DFT results

TiRu2Al3 in P4/mmm
functional: HSE06 hybrid DFT
electronic DOS in a window of about ±0.2 eV centered on the Fermi energy: 0.389 states/eV per atom

W5Ag in Cmmm, +2% (001) biaxial strain, out-of-plane dimension fixed
functional: DFT (PBEsol)
electronic DOS in a window of about ±0.2 eV centered on the Fermi energy: 0.940 states/eV per atom
ΔE vs. the undeformed cell: 24.31 meV/atom
mean in-plane normal stress in the tension-positive convention: 11.48 GPa

Mg3Ni2Cu in Cmmm
functional: DFT-LDA
remark: doubtful
electronic DOS in a window of about ±0.2 eV centered on the Fermi energy: 0.435 states/eV per atom

Ga2AsSb in R-3m, same cell size and shape as Al2AsSb
functional: DFT (PBEsol)
electronic DOS in a window of about ±0.2 eV centered on the Fermi energy: 0.444 states/eV per atom
mean Fermi speed: 9.849 10⁵ m/s

MoIr in Cmmm
functional: HSE12s
remark: doubtful: it relaxed to a cell whose proportions differ from the given one's by over 8%
electronic DOS in a window of about ±0.2 eV centered on the Fermi energy: 0.576 states/eV per atom
mean Fermi speed: 4.916 10⁵ m/s

HfNbTi2N2 in Pm, same cell size and shape as HfZrTi2N2
functional: r2SCAN meta-GGA
electronic DOS in a window of about ±0.2 eV centered on the Fermi energy: 0.459 states/eV per atom
direction-averaged Drude plasma frequency: 3.291 eV
bulk resistivity × MFP, directional mean: 17.56 10⁻¹⁶ Ω m²

Sc2Rh3In2 in R-3m
functional: r2SCAN meta-GGA
electronic DOS in a window of about ±0.2 eV centered on the Fermi energy: 0.479 states/eV per atom

RuZn2Al6 in P-62m
functional: r2SCAN+SOC
electronic DOS in a window of about ±0.2 eV centered on the Fermi energy: 0.355 states/eV per atom

Re2CoGa in F-43m, same cell size and shape as Mn2CoGa
functional: MS2
electronic DOS in a window of about ±0.2 eV centered on the Fermi energy: 0.336 states/eV per atom
mean Fermi speed: 3.743 10⁵ m/s
degree of spin polarisation around EF: 35.39 %
maximum atom-resolved spin moment: 1.499 μB

TaRh2Al in P4/mmm
functional: OFR2
electronic DOS in a window of about ±0.2 eV centered on the Fermi energy: 0.497 states/eV per atom
mean Fermi speed: 5.964 10⁵ m/s

RuAl in Pmmn
functional: DFT (PBEsol)
electronic DOS in a window of about ±0.2 eV centered on the Fermi energy: 1.038 states/eV per atom
mean Fermi speed: 3.233 10⁵ m/s
direction-averaged Drude plasma frequency: 5.444 eV
bulk resistivity × MFP, directional mean: 7.213 10⁻¹⁶ Ω m²

Zn7Rh in Fm-3m
functional: WC
remark: doubtful
electronic DOS in a window of about ±0.2 eV centered on the Fermi energy: 0.322 states/eV per atom

LaIrNi in Imma
functional: DFT-LDA
electronic DOS in a window of about ±0.2 eV centered on the Fermi energy: 0.644 states/eV per atom

RuRhPtAl3 in Amm2, under biaxial strain of -3% in the (001) plane
functional: TM
electronic DOS in a window of about ±0.2 eV centered on the Fermi energy: 0.203 states/eV per atom

BaPt2As in I-42d, 1 GPa
functional: HISS
remark: doubtful
electronic DOS in a window of about ±0.2 eV centered on the Fermi energy: 0.180 states/eV per atom

T′-La2CuO4 in I4/mmm
functional: MS1
electronic DOS in a window of about ±0.2 eV centered on the Fermi energy: 0.104 states/eV per atom

CaLiScIn in F-43m, same cell size and shape as CaMgScIn
functional: r2SCAN meta-GGA
electronic DOS in a window of about ±0.2 eV centered on the Fermi energy: 0.644 states/eV per atom
mean Fermi speed: 3.405 10⁵ m/s

SnGe5 in Imm2, under biaxial strain of +3% in the (010) plane
functional: vdW-DF3-opt1
electronic DOS in a window of about ±0.2 eV centered on the Fermi energy: 0.073 states/eV per atom

TeOBr2I2 in C2/m, same cell size and shape as WOBr2I2
functional: rMS-RPBEl
electronic DOS in a window of about ±0.2 eV centered on the Fermi energy: 0.661 states/eV per atom

Cu2AgB in R3m, on the lattice of Pd2AgB
functional: r2SCAN meta-GGA
electronic DOS in a window of about ±0.2 eV centered on the Fermi energy: 0.339 states/eV per atom
mean Fermi speed: 7.092 10⁵ m/s
direction-averaged Drude plasma frequency: 6.544 eV
ħω_p,ab: 6.591 eV
unscreened plasma frequency along c: 6.447 eV
bulk resistivity × MFP, directional mean: 10.32 10⁻¹⁶ Ω m²

Pd2AgSn in P4/mmm, same cell size and shape as Au2AgSn
functional: DFT (PBEsol)
electronic DOS in a window of about ±0.2 eV centered on the Fermi energy: 0.423 states/eV per atom
direction-averaged Drude plasma frequency: 5.792 eV
ħω_p,ab: 6.413 eV
unscreened plasma frequency along c: 4.288 eV
bulk resistivity × MFP, directional mean: 11.61 10⁻¹⁶ Ω m²
ρλ figure of merit for basal-plane transport: 9.574 10⁻¹⁶ Ω m²

SiSn in Pmna
functional: TM
electronic DOS in a window of about ±0.2 eV centered on the Fermi energy: 0.083 states/eV per atom

CoCu3Al2 in Cmmm
functional: r2SCAN+rVV10
electronic DOS in a window of about ±0.2 eV centered on the Fermi energy: 0.587 states/eV per atom

NbIr3Si4 in R3
functional: DFT (PBEsol)
electronic DOS in a window of about ±0.2 eV centered on the Fermi energy: 0.457 states/eV per atom
Voigt–Reuss–Hill shear modulus: 56.65 GPa
Young's modulus E in the Hill approximation: 149.8 GPa
elastic constant C11: 217.5 GPa
elastic constant C12: 60.07 GPa
elastic constant C13: 122.3 GPa